Calculated properties

Ag3TaTe4 (P-43m) by r2SCAN+rVV10 => calculated density 6.55 g/cm³, ΔE vs. competing phases -5 meV per atom, cohesive energy 3.67 eV atom⁻¹
W3TaLiTe2S6 (No. 194) by DFT (r2SCAN) => calculated density 7.66 g/cm³, ΔE vs. competing phases 20 meV per atom, cohesive energy 5.16 eV atom⁻¹
CuP3 (No. 122) by DFT (r2SCAN) => calculated density 3.80 g/cm³, cohesive energy 3.61 eV atom⁻¹
Al2TaGe (No. 139) by DFT (r2SCAN) => calculated density 8.12 g/cm³, ΔE vs. competing phases 151 meV per atom, cohesive energy 4.91 eV atom⁻¹, electronic DOS g(EF) 0.34 per eV per atom
Li2SiO3 (lithium metasilicate) (No. 36) by DFT (r2SCAN) => calculated density 2.55 g/cm³, ΔE vs. competing phases -42 meV per atom, cohesive energy 5.46 eV atom⁻¹; vs experiment: density = 2.52 g/cm³ (298 K)
MgGe2SeCl4 (No. 156) by DFT (r2SCAN) => calculated density 3.09 g/cm³, ΔE vs. competing phases 72 meV per atom, cohesive energy 3.29 eV atom⁻¹
LiAlSn2B4O12 (No. 148) by DFT (r2SCAN) => calculated density 4.55 g/cm³, ΔE vs. competing phases 55 meV per atom, cohesive energy 5.94 eV atom⁻¹
SrBa2Na6Te6 (No. 62) by r2SCAN+rVV10 => calculated density 4.06 g/cm³, ΔE vs. competing phases 144 meV per atom, cohesive energy 3.24 eV atom⁻¹
Li3B3Te2O12 (No. 230) by DFT (r2SCAN) => calculated density 4.80 g/cm³, ΔE vs. competing phases 76 meV per atom, cohesive energy 4.96 eV atom⁻¹
Al2MgCaLi2N4 (No. 2) by DFT (r2SCAN) => calculated density 2.91 g/cm³, ΔE vs. competing phases 34 meV per atom, cohesive energy 4.48 eV atom⁻¹
Mg3Ga4Al2Te12 (P1) by DFT (r2SCAN) => calculated density 4.40 g/cm³, ΔE vs. competing phases 13 meV per atom, cohesive energy 3.05 eV atom⁻¹
PbCa8Ba7O16 (No. 6) by r2SCAN0 => calculated density 5.19 g/cm³, ΔE vs. competing phases 90 meV per atom
CrTi2C3 (No. 194) by DFT (r2SCAN) => calculated density 5.40 g/cm³, ΔE vs. competing phases 26 meV per atom, cohesive energy 6.58 eV atom⁻¹, electronic DOS g(EF) 0.06 per eV per atom
Sn15Cd8MoMg8As32 (No. 81) by r2SCAN+rVV10 => calculated density 5.07 g/cm³, ΔE vs. competing phases 32 meV per atom, cohesive energy 3.10 eV atom⁻¹
Al12Ga (No. 166) by DFT (r2SCAN) => calculated density 3.14 g/cm³, ΔE vs. competing phases 15 meV per atom, cohesive energy 3.52 eV atom⁻¹, electronic DOS g(EF) 0.36 per eV per atom
La5Ge2As2 (No. 164) by r2SCAN+D4 => calculated density 5.49 g/cm³, ΔE vs. competing phases 131 meV per atom, electronic DOS g(EF) 0.29 per eV per atom
SrSi4O9 (No. 5) by DFT (r2SCAN) => calculated density 2.87 g/cm³, ΔE vs. competing phases 42 meV per atom, cohesive energy 6.33 eV atom⁻¹
Sc3KAs2Te2 (No. 166) by DFT (r2SCAN) => calculated density 4.66 g/cm³, ΔE vs. competing phases 49 meV per atom, cohesive energy 4.39 eV atom⁻¹, electronic DOS g(EF) 0.11 per eV per atom
AgTeO3 (P21/m) by DFT (r2SCAN) => calculated density 6.81 g/cm³, ΔE vs. competing phases -7 meV per atom, cohesive energy 3.53 eV atom⁻¹
SiTe2 (silicon ditelluride) (No. 164) by vdW-DF-cx => calculated density 5.85 g/cm³, ΔE vs. competing phases 44 meV per atom, electronic DOS g(EF) 0.55 per eV per atom; vs experiment: SiTe2 (phase not stated): density = 4.39 g/cm³
SnO2 (Pbca) by r2SCAN+rVV10 => calculated density 6.66 g/cm³, cohesive energy 4.94 eV atom⁻¹; vs experiment: SnO2 (P42/mnm): cohesive energy = 1381.1 kJ/mol (standard enthalpy of atomisation at 298 K); SnO2 (cassiterite, P42/mnm): density = 6.9 g/cm³ (average for mineral)
ZnBe4Te5 (I-4) by r2SCAN+rVV10 => calculated density 5.24 g/cm³, ΔE vs. competing phases 6 meV per atom, cohesive energy 3.44 eV atom⁻¹
Tm2SiO5 (thulium oxyorthosilicate) (No. 2) by DFT (r2SCAN) => calculated density 7.77 g/cm³, ΔE vs. competing phases 21 meV per atom
Sn4Pt3Co (No. 64) by DFT (r2SCAN) => calculated density 11.90 g/cm³, ΔE vs. competing phases 58 meV per atom, cohesive energy 4.76 eV atom⁻¹, electronic DOS g(EF) 0.44 per eV per atom